DFT results

Crystal & Case & Functional & Remark & Result \\
\hline
freestanding (010)-oriented brookite (Pbca) TiO$_{2}$ film 3 cation layers thick & indices based on a 9.2 × 5.4 × 5.1 Å unit cell, bare surfaces & HSE06 on r2SCAN+rVV10 geometries & this method missed its lab check; the k-mesh can miss a band edge & average bulk-referenced IP of the two surfaces 8.03 eV \\
a free-standing (100) film of 8 cation layers cut from tetragonal (P42/nmc) HfO2 & indexed on a 3.6 × 3.6 × 5.2 Å cell, with 3 × (O replaced by 2 F) on each face per 37 Å² cell & r2SCAN+rVV10 & the same calculation in HSE06 missed its lab check; it may have no barrier to the lower form; only metastable; the k-mesh can miss a band edge & IP (bulk VBM, higher-vacuum-level side) 10.18 eV; bulk-referenced ionization potential on the side with the lower vacuum level 10.00 eV \\
freestanding (110)-oriented tetragonal ZrO$_{2}$ (P42/nmc) thin film with a thickness of 6 cation layers & indices for (a, b, c) = (3.6, 3.6, 5.2) Å, 1 HCl(ads) per 26 Å² on each side & HSE06 on r2SCAN+rVV10 geometries & not checked against measurements; the film left that phase as it relaxed, and what it became depends on the search; sensitive to the arrangement of H; the k-mesh can miss a band edge & ionisation energy (mean of both faces) 8.53 eV; electron affinity averaged over both surfaces 3.65 eV; calculated energy band gap (counting any surface states) 4.88 eV \\
polar o-phase (Pca21) Hf$_{0.5}$Zr$_{0.5}$O$_{2}$ (011) film with 8 layers of metal ions and vacuum on both sides & P$_{s}$ along c, interleaved Hf and Zr atomic layers, H⁺(ads) on the negative surface and NH$_{2}$⁻(ads) on the positive, 1 each per 37 Å² cell & r2SCAN+rVV10 & not checked against measurements; sensitive to the arrangement of H; the k-mesh can miss a band edge & ionization energy at the positive polar face 5.80 eV; ionization potential of the negatively polarized surface 4.87 eV; EA of the positively polarized surface 2.74 eV; electron affinity (EA) on the face with negative polarisation charge 1.81 eV; calculated energy band gap (counting any surface states) 3.07 eV \\
polar o-phase (Pca21) HfO$_{2}$ (001) film with 6 layers of metal ions and vacuum on both sides & c as the polar axis, (1×2) cell, adsorbates: 2 OH⁻ (positive face) and 2 H⁺ (negative face), defects per 52 Å² cell: 1 Ba_Hf and 1 V_O, dopant site: outermost cation layer at the positive polar face & one-shot HSE06 on r2SCAN+rVV10 orbitals and geometries & not checked against measurements; sensitive to the arrangement of H; the k-mesh can miss a band edge & ionization energy at the positive polar face 7.47 eV; ionization potential of the negatively polarized surface 6.17 eV; EA of the positively polarized surface 2.63 eV; electron affinity (EA) on the face with negative polarisation charge 1.32 eV; calculated energy band gap (counting any surface states) 4.84 eV \\
free-standing (110) film of 7 cation layers cut from zinc blende (F-43m) GaN & indices based on a 4.5 × 4.5 × 4.5 Å unit cell, bare surfaces & HSE06 on r2SCAN+rVV10 geometries & not checked against measurements; the k-mesh can miss a band edge & ionisation energy (mean of both faces) 6.46 eV; electron affinity averaged over both surfaces 3.66 eV; calculated energy band gap (counting any surface states) 2.80 eV \\
4-cation-layer α-Ga$_{2}$O$_{3}$(01$\bar{1}$2) slab (corundum, R$\bar{3}$c) in vacuum & indices based on a 5.0 × 5.0 × 13.4 Å unit cell, bare surfaces & HSE06 on r2SCAN+rVV10 geometries & not checked against measurements; the k-mesh can miss a band edge & ionisation energy (mean of both faces) 7.65 eV; electron affinity averaged over both surfaces 3.63 eV; calculated energy band gap (counting any surface states) 4.01 eV \\
polar o-phase (Pca21) ZrO$_{2}$ (001) film with 6 layers of metal ions and vacuum on both sides & polar c direction, each 53 Å² 1×2 cell carrying 2 OH⁻ on its positive polar surface and as many H⁺ on its negative one, with 1 Si in place of Zr in the outermost cation plane on the positive side & r2SCAN+rVV10 & not checked against measurements; sensitive to the arrangement of H; the k-mesh can miss a band edge & ionization energy at the positive polar face 6.75 eV; ionization potential of the negatively polarized surface 5.88 eV; EA of the positively polarized surface 2.56 eV; electron affinity (EA) on the face with negative polarisation charge 1.69 eV; calculated energy band gap (counting any surface states) 4.19 eV \\
(11$\bar{2}$0) slab in vacuum with 11 cation layers cleaved from bulk wurtzite ZnO (space group P6_3mc) & adsorbate-free & r2SCAN+rVV10 & the same calculation in HSE06 missed its lab check; the k-mesh can miss a band edge & average bulk-referenced IP of the two surfaces 6.26 eV \\
free-standing (10-10) film of 3 cation layers cut from hexagonal (P-3m1) La2O3 & indices based on a 3.9 × 3.9 × 6.1 Å unit cell, bare surfaces & one-shot HSE06 on r2SCAN+rVV10 orbitals and geometries & not checked against measurements; the k-mesh can miss a band edge & ionisation energy (mean of both faces) 5.70 eV; electron affinity averaged over both surfaces 1.50 eV; calculated energy band gap (counting any surface states) 4.19 eV \\
6-cation-layer α-Al$_{2}$O$_{3}$(11$\bar{2}$0) slab (corundum, R$\bar{3}$c) in vacuum & indices based on a 4.8 × 4.8 × 13.0 Å unit cell, bare surfaces & one-shot HSE06 on r2SCAN+rVV10 orbitals and geometries & not checked against measurements; the k-mesh can miss a band edge & ionisation energy (mean of both faces) 8.11 eV; electron affinity averaged over both surfaces 3.05 eV; calculated energy band gap (counting any surface states) 5.07 eV \\
freestanding (101)-oriented tetragonal HfO$_{2}$ (P42/nmc) thin film with a thickness of 6 cation layers & indexed on a 3.6 × 3.6 × 5.2 Å cell, bare, doped with 1 Si for Hf per 45 Å² cell, dopants in the second cation layer & r2SCAN+rVV10 & not checked against measurements; the k-mesh can miss a band edge & ionization energy of the surface near the dopants 7.34 eV; ionisation potential of the surface furthest from the dopants 7.16 eV; E$_{EA}$ at the dopant-side face 2.70 eV; electron affinity (E$_{vac}$ − E$_{C}$), far face 2.52 eV; calculated energy band gap (counting any surface states) 4.64 eV \\